Calculated properties

| Compound | Case | Theory | Remark | Result |
|---|---|---|---|---|
| reaction C2H6* → 2 CH3* on Mo/N-terminated β-Mo2N(001) | - | RPBE//rev-vdW-DF2 | - | energy of the transition state relative to the gas-phase reactant 2.90 eV |
| reaction Si2Cl6* → 2 SiCl3* on Si-terminated NbSi2(10-12) precovered with 3.9 CH3O per nm² | supercell area of 1.53 nm² | optB88-vdW//rev-vdW-DF2 | the same calculation in rev-vdW-DF2 missed its lab check on clean surfaces' barriers; the surface itself rearranges; the layer rearranges into a higher form than its reference, and a lower one may exist; only an estimate, as no saddle converged | energy of the transition state relative to the gas-phase reactant -0.16 eV |
| reaction Mo(CH2CHCH2)Cp(CO)2* → Mo(CH2CHCH)Cp(CO)2* + H* on Mo(110) precovered with 2.9 CH2CHCH2 per nm² | supercell area of 1.75 nm² | optB88-vdW//rev-vdW-DF2 | the same calculation in rev-vdW-DF2 missed its lab check on clean surfaces' barriers; the layer rearranges into a higher form than its reference, and a lower one may exist; the search may have missed a lower arrangement of the layer; only an estimate, as no saddle converged | energy of the transition state relative to the gas-phase reactant -2.08 eV; energy of the transition state less that on the clean surface, both relative to the gas 2.02 eV |
| splitting of surface-bound SiHF3 into surface-bound SiHF2 and one fluorine adatom on the nickel/silicon-terminated (010) face of NiSi (b the shortest axis, c the longest) | - | RPBE//rev-vdW-DF2 | the saddle has no imaginary mode on a rigid slab | energy of the transition state relative to the gas-phase reactant 0.53 eV |
| loss of one H atom from adsorbed HCOOH to the Ru(0001) surface, leaving HCOO* and H*, at a CO precoverage of 9.8 per nm² | supercell area of 1.02 nm² | r2SCAN+rVV10//rev-vdW-DF2 | the same calculation in rev-vdW-DF2 missed its lab check on clean surfaces' barriers; any barrier to entering the layer is left out | energy of the transition state relative to the gas-phase reactant -0.59 eV |
| N2H4(a) → NH2NH(a) + H(a) on the Ir(111) surface with a preadsorbed fluorine density of 7.8 atoms/nm² | supercell area of 1.03 nm² | rev-vdW-DF2 | this method missed its lab check on clean surfaces' barriers; the barrier may be too high, as the path starts above the reactants' lowest state; any barrier to entering the layer is left out | energy of the transition state relative to the gas-phase reactant -2.10 eV |
| decomposition of chemisorbed or physisorbed Rh(CH2CHCH2)3 to surface-bound Rh(CH2CHCH2)2(CH2CHCH) and H on Al/Rh-terminated RhAl(110) | - | RPBE//rev-vdW-DF2 | the barrier may be too low, as DFT didn't follow the whole path | energy of the transition state relative to the gas-phase reactant 1.12 eV |
| C2H4* → CH2CH* + H* on N-precovered Al/Sc-terminated Al3Sc(111) (13.8 N/nm²) | supercell area of 1.16 nm² | rev-vdW-DF2 | this method missed its lab check on clean surfaces' barriers; the layer has a lower arrangement that the search missed; the barrier may be too high, as the path starts above the reactants' lowest state; the surface itself rearranges; counts from the reactant's rearranged layer; the top may be too high, as its layer is in a higher form than the reactant's; the layer is metastable | energy of the transition state relative to the gas-phase reactant 0.46 eV; energy of the transition state less that on the clean surface, both relative to the gas 0.44 eV |
| HI* → H* + I* on Cu(111) | - | RPBE//rev-vdW-DF2 | the path may rise further; only an estimate, as no saddle converged | energy of the transition state relative to the gas-phase reactant 0.16 eV |
| reaction Al(CH3CH(CH2)CH3)2(iPr-amd)* → Al(CH3CH(CH2)CH3)2* + iPr-amd* on Al/Ni-terminated NiAl(110) | iPr-amd: N,N'-diisopropylacetamidinate | RPBE//rev-vdW-DF2 | a much lower path may exist; only an estimate, as no saddle converged | energy of the transition state relative to the gas-phase reactant 3.11 eV |
| the reaction CH3OH* → CH3O* + H* on Rh(111) precovered with 6.0 CO per nm² | 1.01 nm² cell | optB88-vdW//rev-vdW-DF2 | the same calculation in rev-vdW-DF2 missed its lab check on clean surfaces' barriers; any barrier to entering the layer is left out | energy of the transition state relative to the gas-phase reactant 0.08 eV |
| the reaction AlH2(Cp)* → AlH(Cp)* + H* on Al-terminated γ-TiAl(110) | - | r2SCAN+rVV10//rev-vdW-DF2 | the same calculation in rev-vdW-DF2 missed its lab check; the saddle has no imaginary mode on a rigid slab; the path may not begin at the reactant's pose; the slab's lower magnetic state isn't used | energy of the transition state relative to the gas-phase reactant -2.23 eV |
| SiHCl3* → SiCl3* + H* on O-precovered Co/Si-terminated CoSi(100) (7.7 O/nm²) | supercell area of 1.17 nm² | rev-vdW-DF2 | this method missed its lab check on clean surfaces' barriers; the layer has a lower arrangement that the search missed; the surface itself rearranges; counts from the reactant's rearranged layer; the barrier may be too low, as DFT didn't follow the whole path | energy of the transition state relative to the gas-phase reactant -0.59 eV |
| decomposition of adsorbed SiClI3 to adsorbed SiClI2 and adsorbed I on silicon-terminated TiSi(210) (indexed with b < c < a) | - | RPBE//rev-vdW-DF2 | it probably has a faster way to split | energy of the transition state relative to the gas-phase reactant -0.52 eV |
| surface reaction SiH2I2* → SiH2I* + I* on the Si-terminated PtSi(011) surface (axes b < a < c) | - | RPBE//rev-vdW-DF2 | - | energy of the transition state relative to the gas-phase reactant 0.42 eV |
| *SiH2I2 → *SiHI2 + *H on NiSi2(111) (Si-terminated) | - | RPBE//rev-vdW-DF2 | - | energy of the transition state relative to the gas-phase reactant 1.01 eV |